According to HSE06 hybrid DFT, SrPb2SnTe4 in P2/m (remark: doubtful) has an orientationally averaged effective hole mass (harmonic average) of 0.106 m₀.
According to HSE06 hybrid DFT, In2HgCu2Se3S2 in Cm, no. 8 has an orientationally averaged effective hole mass (harmonic average) of 0.304 m₀ and a mixing enthalpy with respect to Cm Cu2HgIn2S5 and Cm Cu2HgIn2Se5 of 0.587 meV/atom.
According to DFT (PBEsol), SrPb2BaO4 in Cmmm, no. 65 (remark: doubtful) has an orientationally averaged effective hole mass (harmonic average) of 0.120 m₀.
At the r²SCAN+rVV10 level, La4Ba3O9 in R-3, no. 148 shows an orientationally averaged effective hole mass (harmonic average) of 1.866 m₀.